## amorphous In-Zn mixed oxide with a molar In-to-Zn ratio of 1:2, O atom (bonded to 1 In and 3 Zn; 2.93 Å from the defect) (the lower in coupling of 2 such) at an O vacancy holding one H (charge -1; as H on metal; the missing O was bonded to 1 In and 3 Zn; nearest metals In at 1.9 Å, Zn at 1.9 Å, Zn at 2.3 Å, Zn at 2.4 Å and Zn at 3.6 Å)
LAK on r2SCAN geometries results
remark: such values missed their lab check; a learned potential made the glass; it may ionize in a larger cell; metals trap two of the electrons, and in HSE06 such forms are almost never as stable as charge +1
quadrupole coupling C_Q of ¹⁷O: -2.46 MHz

## reaction Ir(MeCp)(chd)* + O* → Ir(chd)* + cyclo[C(CH3)(O)CHCHCHCH]* on Ir(211), chd: 1,3-cyclohexadiene
rev-vdW-DF2 results
remark: the saddle is only one stage's, and another may be higher; a much lower path may exist; DFT didn't follow the whole path
Ir-C distance in the transition state (breaking bond): 2.08 Å
C-O distance in the transition state (forming bond): 2.03 Å
magnitude of the transition state's imaginary frequency (rigid slab): 345 cm-1
net Bader charge on the adsorbate in the transition state: -0.28 e
zero-point correction to the forward barrier: 0.07 eV

## Y/Gd co-doped Hf0.5Zr0.5O2 (6.25/6.25 cat.%, antipolar o-phase, Pbca) with 3.12% of its O sites vacant for charge balance, relaxed lattice parameters and positions (zero stress), one Hf14Zr14Y2Gd2O62 SQS, no configurational averaging
LDA results
remark: not checked against measurements
energy relative to the polar Pca21 phase: -2.3 meV per formula unit

## Mo monomer on Ru(0001) with a quarter of the first-layer atoms replaced by Ge
GGA-PBEsol results
remark: the same calculation in r2SCAN+rVV10 missed its lab check on metal adatoms; the added element's arrangement is assumed
adsorption energy from the free atom (negative if bound): -5.553 eV